DFT results

- the gas-phase dissociative electron attachment e⁻ + dmae → (CH3)2NCH2CH2⁻ + O, parent molecule: 2-dimethylaminoethoxyl radical: ωB97M-V//ωB97X-D3(BJ) (remark: not checked against measurements) thermodynamic threshold (T = 0 K) 3.83 eV
- an isolated pair of neutral V and Os atoms, lowest electronic state found, relative to the separate atoms: scalar-relativistic PBE0 (remark: not checked against measurements; lacks spin-orbit coupling, which matters here) energy relative to the separated atoms at R = 1.6 Å -0.186 eV, energy relative to the separated atoms at R = 1.8 Å -2.799 eV
- amorphous In-Ga-Mg oxide (In:Ga:Mg = 1:1:1): DFT (r2SCAN) (remark: a learned potential made the glass; not checked against measurements) fraction of 4-fold coordinated Mg atoms 21 %, fraction of 5-fold coordinated Mg atoms 61 %, fraction of 6-fold coordinated Mg atoms 18 %
- amorphous SiO2 with a surface OH density of 4.1 nm⁻², etch step (*O)2Si(OH)2 + HCOOH(g) → (*O)Si(OCHO)(OH)2 + *OH (HCOOH breaking the Si-O back bond; once the site has reacted with 1 H2O), at the Si that starts bonded to O at 1.61, O at 1.63, O at 1.63 and O at 1.63 Å, whose 1.63 Å bond breaks, 1.45 nm² cell: HSE06-D3(BJ)//r2SCAN+rVV10 (remark: one patch of a glass that a learned potential made; one site of one small amorphous model; the surface is metastable, as it has a lower form) calculated initial thin-slab band gap including surface states 7.39 eV, vacuum-referenced highest occupied eigenvalue of the slab prior to the step -9.02 eV, vacuum-aligned LUMO level of the starting slab -1.63 eV, calculated Eg of the thin slab at the TS, surface states included 7.15 eV, calculated gap between the highest occupied and lowest unoccupied levels of the thin slab with adsorbed products, including surface states 7.27 eV
- bulk tetragonal (P42/nmc) HfO2: r2SCAN on r2SCAN+rVV10 geometries (remark: not checked against measurements) energy with respect to the bulk monoclinic (P21/c) phase 147.5 meV per cation
- gaseous Fe(CO)(NO)2, name: carbonyldinitrosyliron: ωB97X-D3(BJ) Fe–C separation 1.939 Å, distance between the central Fe atom and a coordinating N atom 1.749 Å, θ_C-Fe-N 109 °, angle between two Fe–N bonds 143 °
- gas-phase dissociation thd → (CH3)3CC(O)CHCO + tBu, parent molecule: the neutral radical of the 2,2,6,6-tetramethyl-3,5-heptanedionato ligand: r2SCAN-D4//ωB97X-D3(BJ) (remark: not checked against measurements) 0 K bond dissociation energy 0.70 eV
- gaseous TiF3Cl, name: chlorotrifluorotitanium: CCSD(T)//ωB97X-D3(BJ) vertical IP 12.71 eV
- the aqueous cleavage of the Si-Si bond of SiH(SiH3)2-SiH3 (a cluster model of silicon) by HF with HCl, 3 further explicit waters, etchant at 1 mol/L, its parts already together, direct path with no adduct: LC-ωPBE-D3(BJ)/SMD//B3LYP-D4 (remark: this method missed its lab check) complexation free energy at 25 °C (reactant complex minus separated reactants) 26.3 kJ mol⁻¹, G(TS) − G(separated reactants) at 25 °C for forming Si-F, breaking Si-Si and transferring 2 H 142.0 kJ mol⁻¹, G(product complex) − G(separated reactants) at 25 °C -37.3 kJ mol⁻¹
- anatase TiO2 with 3 Ga for Ti and 1 interstitial Ga in 12 formula units, lowest arrangement found, stress-free, space group P1, the ideal anatase cell's axes a ≤ b: r2SCAN+rVV10 (remark: not checked against measurements; includes local shifts around the defects) mean Ti polar displacement along the a axis 0.004 Å, avg. Ti polar shift ∥ b 0.019 Å, c component of the average Ti polar displacement 0.016 Å, ionic dipole moment per unit volume from formal charges 9.0 μC/cm2
- diamond cubic silicon (#227), Al(i) center, charge +2, spin 1/2, about Td symmetry, nucleus: Si with 4 Si at 2.35 to 2.36 Å, 8.18 Å from the atom with the most spin, mean of 12 alike: DD-PBE0 on HSE06 geometries (remark: the isotropic part lacks core polarization) ²⁹Si Fermi contact term -2.50 MHz, A_dip(²⁹Si) (A∥ = A_iso + 2A_dip) -0.15 MHz
- clean Pt(111), Si atom (in C3H9Si; bonded to 3 C, and to Pt of the surface) of reacted SiMe3Cl (split into C3H9Si (on Pt) and Cl (on Pt)), coverage 0.94 per nm²: RPBE ΔSCF on r2SCAN+rVV10 geometries (remark: not checked against measurements; other products may be lower) binding-energy shift ΔEB of the Si 2p3/2 level from that of Si bound to 3 C and Cl in gaseous (CH3)3SiCl after addition of the adsorbate-free surface's work function φ -2.18 eV